We ran r2SCAN+rVV10 on SnNb3S6 (P6322) and found that its decomposition energy for release of solid S is 1.07 eV per S atom and its mass fraction released as S in the first step is 5.4 %.